MgRuO4 in P2/c, interstitial N by r²SCAN -> ΔV_rel(N_i) 16.1 Å3, M_tot(host cell + one N atom) − M_tot(host cell) 0.87 Bohr magnetons
ordered Hf1.5Ti0.5N (2 0 1) surface in #12 by r²SCAN -> vacuum work function 3.41 eV
Al6C3N2 in R-3m, neutral Al vacancy by r²SCAN (remark: unsure) -> net moment change per monovacancy (ΔM_vac) 0.00 Bohr magnetons
CdGa7Al8Sb16 in P1 by GGA-PBEsol -> heat of formation -0.10 eV per atom
MgGeAs2 in #122, B replacing Ge by derived from HSE06, and from the study of a defect (r2SCAN, against HSE06's band edges, with one trapped carrier's self-interaction removed) -> formation energy of the ionized B dopant with the Fermi level at the valence band maximum 2.00 eV
TcTa17Li18O36 in #8, no spin by r²SCAN -> heat of formation -2.53 eV per atom
Bi2PtBa in #129 by r2SCAN+rVV10 -> heat of formation -0.64 eV per atom
VZn2O4 (0 0 1) surface in #91 by r²SCAN -> surface energy 0.99 J/m²